Computed values

Q: What does PBEsol ΔSCF on r2SCAN+rVV10 geometries give for a surface Al atom (bonded to 8 Al, and to Co of the adsorbate; 0.1 Å below the adsorbate-free surface's top heavy atom; one of 2 alike) beside the adsorbed product of the step CoCp2 → Co(C5H5)* + C5H5* on bare Al(111) (coverage 0.91 per nm²) (remark: its lab check passed, but had no case like this; the product may have lower forms)?
A: The core-level Al 2p3/2 binding energy (from the Fermi level, calibrated to one measured line) is 72.35 eV and the core-level Al 2p3/2 binding-energy shift (relative to the substrate's own line) is -0.29 eV.

Q: What does HSE06 ΔSCF on r2SCAN+rVV10 geometries give for a surface Al atom (bonded to 3 N, and to O of the adsorbate; level with the adsorbate-free surface's top heavy atom; Al-N 1.78 to 1.90 Å, Al-adsorbate O 1.87 Å; one of 2 alike) beside reacted dicobalt hexacarbonyl tert-butylacetylene (rearranged) on pristine AlN(101̄0) (surface coverage 0.59 nm⁻²) (remark: its lab check passed, but had no case like this; its calibration, in a metal, may not carry over; other products may be lower)?
A: The core-level Al 2p3/2 binding energy (from the vacuum level of the adsorbate-free surface, calibrated to one measured line) is 77.72 eV.